Q: What does rVV10 give for a neutral N vacancy in H2HgNCl [Pmma] (40-atom cell)?
A: The avg. 1NN radial relaxation around the defect (+ outward, − inward) is -0.116 Å and the displacement d_max of the most displaced host atom is 0.597 Å.

Task: estimate the PBEsol+DMFT result for the (110) monoclinic Co2La6N surface [C2/m] (film thickness 3.7 Å).
Answer: largest persistent d-electron local moment in the paramagnet 0.053 μ_B, largest instantaneous d-shell moment m_inst 1.405 μ_B and effective mass enhancement 1.024

Q: What does PBEsol give for the (100) surface of Cr3Rh4 [I4/mmm] (6.6 Å film) (remark: doubtful)?
A: The density of electronic states g(E) within roughly 0.2 eV on either side of the Fermi level is 1.197 states/eV per atom, the spin polarisation near the Fermi level is 4.08 % and the largest local spin magnetic moment μ_spin is 1.754 μ_B.

Task: estimate the r2SCAN+D4 result for neutral H in an interstitial position (H_i) in trigonal InCdRbCl6 [P312] (27-atom supercell, elemental reference states) (remark: doubtful: it includes the strain energy of another functional's geometry).
Answer: ΔE_f 1.92 eV